First-principles data

- monoclinic Al6As3P2Sb in Pm, neutral antisite antimony on the phosphorus sublattice (site 1 of 2), supercell of 72 atoms: HSE06 theoretical widest gap near the Fermi level 1.307 eV, theoretical gap between filled and empty levels 1.307 eV
- orthorhombic CrLaS3 in Pnma, (010)-oriented surface, film 3.8 angstroms in thickness: r2SCAN+rVV10 net moment 0.60 μB per atom
- cubic MgPdPt6 in Fm-3m, neutral palladium vacancy, supercell of 32 atoms: r2SCAN+SOC density of states within about 0.4 eV of the Fermi level 0.920 states/eV per atom
- tetragonal CuGaNSr in P4/nmm, (100)-oriented surface, film 15.0 angstroms in thickness: OFR2 (remark: doubtful: it includes the strain energy of another functional's geometry) surface energy 1.05 J/m²
- Ga7As6Sb in Cm, neutral Ga vacancy (site 2 of 7), 42-atom cell, from the pure elements: PBEsol defect formation energy 2.95 eV
- monoclinic C3Hf4N3Nb2 in P2/m, neutral carbon self-interstitial, supercell of 24 atoms: r2SCAN largest shift of a host atom 0.293 Å
- trigonal Cr4Te8V in P-3m1, bromine replacing tellurium (4-fold site), substituted fraction x = 1/16: PBEsol+DMFT largest lasting moment of a d shell in the paramagnet 3.458 μB, largest instantaneous moment of a d shell 3.694 μB
- monoclinic As3Ba2Ca2PSn2 in Cm: HSE06 theoretical band gap 1.05 eV
- MgCdS2 in Cm: PBEsol mean electron mass 0.20 electron masses
- monoclinic S2Zr5 in C2/c, (001)-oriented surface, film 9.6 angstroms in thickness: PBEsol surface energy 1.78 J/m²
- tetragonal O5PTa in P4/nmm, arsenic replacing phosphorus, substituted fraction x = 1/8: HSE06 (remark: doubtful: it includes the strain energy of another functional's geometry) substitution energy 4.25 eV
- Sc6C2Bi3 in I4/mmm, (101) surface, 4.3 Å film: PBEsol surface energy 1.03 J/m²
- orthorhombic AlGa5Mn6 in Cmmm, (010)-oriented surface, film 5.7 angstroms in thickness: PBEsol surface energy 1.79 J/m²
- RhCo2Ni in P4mm, (110) surface, 7.2 Å film: r2SCAN mean distance to the nearest neighbour 2.425 Å, distance between the film's outermost nuclei 5.620 Å, shortest distance between two atoms 2.379 Å
- Al3Fe4, film, in (001) orientation,, parent-cubic {100} orientation, thickness of about 10 Å, with replacement of the outermost aluminum by indium: HSE06 net moment 1.54 μB per atom
- tetragonal HfO4Sn in I-4m2, neutral hafnium vacancy, 30-atom supercell, elemental reference states: HSE06 (remark: doubtful: it includes the strain energy of another functional's geometry) defect formation energy 19.80 eV
- Ga3Al2BAs6 in P3m1, neutral As vacancy (site 2 of 6), 48-atom cell: PBEsol (remark: doubtful: the moment doesn't fit the electron count, so bands are partly filled on this k-mesh) net spin moment of the cell 0.778 μB, largest spin moment on one atom 0.052 μB
- Nb3WMo2 in Cm, (010) surface, 9.6 Å film: r2SCAN work function 3.88 eV
- orthorhombic Ba3Ga2Pd2 in Immm, (100)-oriented surface, film 6.5 angstroms in thickness: r2SCAN+SOC work function 2.60 eV
- Cd2Zn4SeTe5 in P1, Sb substituting for Zn (site 1 of 4), 1 in 8: r2SCAN+D4+SOC substitution energy 2.52 eV
- trigonal NbS3Se3W2 in P3m1: r2SCAN+SOC density of states within about 0.4 eV of the Fermi level 0.258 states/eV per atom
- orthorhombic RuScTa2 in Immm, (010)-oriented surface, film 4.5 angstroms in thickness: r2SCAN+SOC density of states within about 0.2 eV of the Fermi level 1.160 states/eV per atom
- orthorhombic Ag4Cu3Pt2 in Fmm2: EAM (force field) volume 14.7 Å³ per atom
- tetragonal AgAl2CuTe4 in I-42m, (100)-oriented surface, film 12.1 angstroms in thickness: PBEsol+D3(BJ) theoretical band gap 0.62 eV
- hexagonal Co3Ru in P-6m2, (11-20)-oriented surface, film 7.7 angstroms in thickness: PBEsol net moment 1.25 μB per atom
- Ba2Hf3O8 in C2/m: PBEsol (remark: without LO-TO splitting) top optical phonon 661 cm⁻¹
- monoclinic Ba2O3Zn in C2/c, cobalt replacing zinc, substituted fraction x = 1/4: HISS theoretical widest gap near the Fermi level 4.477 eV, theoretical gap between filled and empty levels 4.477 eV, net spin moment of the cell 3 μB, largest spin moment on one atom 2.559 μB
- orthorhombic Ag5MgPd6 in Cmmm: HSE06 theoretical band gap 0.00 eV
- tetragonal HfMoN in P4/nmm, (101)-oriented surface, film 8.8 angstroms in thickness: r2SCAN+rVV10+SOC density of states within about 0.2 eV of the Fermi level 0.589 states/eV per atom
- rhombohedral Hg2NiO6Te in R-3, neutral oxygen vacancy, 40-atom supercell, elemental reference states: BEEF-vdW (remark: not the ground state; doubtful: it includes the strain energy of another functional's geometry) defect formation energy 1.84 eV
- orthorhombic CoNi2Pt3 in Cmmm, (010)-oriented surface, film 11.4 angstroms in thickness: EAM (force field) surface energy 2.51 J/m²
- hexagonal C2Ti3V in P63/mmc: HSE06 (remark: doubtful: the cells may differ in a second way, such as a distortion that only some of them made, so their differences needn't come from the stated change) density of states within about 0.4 eV of the Fermi level 0.492 states/eV per atom